orthorhombic BaPbZr2O6 in Amm2, orthorhombic, +4.5% biaxial strain in the (001) plane, other dimensions held by GGA-PBEsol (remark: doubtful) => hole effective mass (harmonic mean over directions) 1.473 m_0